vdW-DF-cx predicts that the (010) orthorhombic strontium zirconium selenide surface (Pnma) (slab thickness = 5.9 Å) has an electron affinity χ of 4.27 eV. GGA-PBEsol gives the (110) surface of BeTlCl3 (C2/m) (6.8 Å film) an electron affinity χ of 2.53 eV. HSE06 hybrid DFT gives the (010) monoclinic SnPb4S4Se surface (Cm) (slab thickness = 6.3 Å) an electron affinity χ of 3.63 eV. DFT-LDA gives the (100) tetragonal Hg2Cd2MgS5 surface (I-4m2) (slab thickness = 6.2 Å) an electron affinity χ of 4.17 eV. GGA-PBEsol gives the (11-20) surface of MoZnInF6 (P312) (11.0 Å film) an electron affinity χ of 3.69 eV. N12-SX predicts that the Cl_{F} defect (2-fold site) in a sheet of PtOF2 (1 in every 16 substituted) (remark: doubtful) has an electron affinity χ of 7.27 eV. r2SCAN meta-GGA gives the (001) tetragonal Ti2TaO6 surface (P4_2/mnm) (slab thickness = 8.9 Å) an electron affinity χ of 3.36 eV. HSE06 hybrid DFT gives the (100) tetragonal MnY2AsO8 surface (I-4m2) (slab thickness = 7.1 Å) an electron affinity χ of 4.50 eV.